Simulation summary

We ran r²SCAN+U on Na3Ni2GaO6 (C2/m) and found that its m_e* is 3.30 m_e.
We ran r²SCAN+U on KUTiO5 (C2/c) and found that its absolute local spin moment on U including SOC is 0.83 μB.
When Cs2HgCdCl6 (Fm-3m) is calculated with r²SCAN+rVV10, the energy offset between the first and second valence bands is 0.00 eV.
When Ti5Mn4Fe (P4/mmm) is calculated with r2SCAN meta-GGA, the nearest-neighbour Ti–Fe distance is 2.58 Å and the nearest-neighbour Ti–Mn distance is 2.60 Å.